Calculated properties

formula; space group; functional; magnetic moment per atom [μB per atom]
Ca4PtO6; R-3c; r2SCAN+rVV10; 0.00